Task: estimate the RPBE//r2SCAN+rVV10 result for the reaction OctSH → C8H17S* + H* (by C-H scission; OctSH = 1-octanethiol) on bare Mo(110) surface (in-plane cell area 1.54 nm²) (remark: not checked against measurements).
Answer: adsorbed-product state energy with respect to the isolated reactants -0.32 eV

Task: estimate the HSE06-D3(BJ)//r2SCAN+rVV10 result for the reaction H* + H* → H2(g) (recombinative desorption) at the two atoms of one dimer (Si-H and Si-H) on H-covered Si0.5Ge0.5(001)-2×1, strained to the lattice of Si (−2.0%) (2.36 nm² cell) (remark: not checked against measurements; one random arrangement of the alloy).
Answer: reaction energy ΔE_r to the isolated products 2.14 eV, reaction energy ΔE before by-product desorption, products adsorbed 2.06 eV and desorption energy E_des (gaseous product) 0.08 eV

Task: estimate the r2SCAN on r2SCAN+rVV10 geometries result for the reaction Si-O + H2 → Si-H + H-O of one molecule with one Si-O bond in porous organosilicate glass (SiCOH) with two methyl groups to three Si (modelled as Si27C18O45H54) (at one 1.62 Å bond picked for a low transition state, with the attacked Si bonded to 3 O and 1 C, and the leaving O to 2 Si at an angle of 136° to the bond) (remark: the same calculation in r2SCAN+rVV10 missed its lab check on reaction energies; the glass is a bond-switching model).
Answer: energy of the product minus that of the free molecule plus the empty glass 1.37 eV

Task: estimate the rev-vdW-DF2 result for SiH2I2* → SiHI2* + H* on Si-terminated tetragonal MoSi2(112) with 16.9 preadsorbed Si atoms/nm² (slab cell with a surface area of 1.24 nm²) (remark: not checked against measurements; the surface itself rearranges; the layer rearranges into a lower form than its reference; the layer has a lower arrangement that the search missed).
Answer: surface reaction energy ΔE, each adsorbate in its own cell -1.38 eV

Q: What does HSE06-D3(BJ)//r2SCAN+rVV10 give for the reaction O-H* + SiHCl3 → O-SiHCl2* + HCl on amorphous SiO2 surface bearing 4.1 OH groups per nm² (in-plane cell area 1.45 nm²) (remark: not checked against measurements; one patch of a glass that a learned potential made; the reference surface relaxed to a lower form; the slab has a lower form)?
A: The adsorbed-product state energy with respect to the isolated reactants is -0.75 eV, the reaction energy to the fully separated products, referenced to the separated reactants is -0.36 eV and the desorption energy E_des of the gas-phase product is 0.39 eV.

Task: estimate the optB88-vdW//rev-vdW-DF2 result for CH3CH2C(O)CHCCHC(a) → CH3CH2C(O)CHCCC(a) + H(a) on the Ir(211) facet (remark: not checked against measurements).
Answer: surface reaction energy ΔE, each adsorbate in its own cell 0.17 eV

Task: estimate the optB88-vdW//rev-vdW-DF2 result for the reaction SiClF3* → SiF3* + Cl* on Si-terminated Mo5Si3(110) (remark: not checked against measurements).
Answer: surface reaction energy ΔE, each adsorbate in its own cell -1.35 eV

Q: What does rev-vdW-DF2 give for the reaction SiH* → H* + Si* on Si/Ti-terminated C54-TiSi2(131) (axes a < b < c) (remark: not checked against measurements)?
A: The surface reaction energy ΔE, each adsorbate in its own cell is -0.06 eV.